First-principles data

With r²SCAN+rVV10, we obtain for C7H6ClFO3S (space group P21/c) a cell volume per atom of 11.1 Å3/atom.
Calculations on CaAu6Bi2 (space group P3m1) with r²SCAN yield a cell volume per atom of 21.4 Å3/atom.
Calculations on MnFe14Zn (space group Cmmm) with r²SCAN yield a cell volume per atom of 12.0 Å3/atom.
With r²SCAN, we obtain for Eu2ZnN2 (space group I4/mmm) a cell volume per atom of 16.8 Å3/atom.
Calculations on ZnGaF6 (space group R-3) with r²SCAN yield a cell volume per atom of 11.7 Å3/atom.
Calculations on Ba7Mn8V2O10F23 (space group Cmmm) with r²SCAN+U yield a cell volume per atom of 14.6 Å3/atom.
With r²SCAN, we obtain for AgNi5Te8 (space group F-43m) a cell volume per atom of 22.9 Å3/atom.
Calculations on Ba2MgAu3Ge4 (space group P-4m2) with r²SCAN yield a cell volume per atom of 23.1 Å3/atom.
Calculations on Li2SrPaCl8 (space group Cmmm) with r²SCAN+rVV10 yield a cell volume per atom of 27.0 Å3/atom.
With r²SCAN+rVV10, we obtain for Sr3Bi2 (tristrontium dibismuthide) (space group R-3c) a cell volume per atom of 45.5 Å3/atom.
With r²SCAN, we obtain for Ba3Sr2Ca4 (space group C2/m) a cell volume per atom of 53.6 Å3/atom.
With r²SCAN, we obtain for HfNiSi2 (space group Immm) a cell volume per atom of 14.0 Å3/atom.
Calculations on YFe4Si2 (space group Pnnm) with r²SCAN yield a cell volume per atom of 14.2 Å3/atom.
Calculations on Co2O3F (space group Cmcm) with r²SCAN+U yield a cell volume per atom of 9.1 Å3/atom.
Calculations on ScRh2Al (space group Fm-3m) with r²SCAN yield a cell volume per atom of 14.8 Å3/atom.
Calculations on MgAu5As (space group P4/mmm) with r²SCAN yield a cell volume per atom of 18.6 Å3/atom.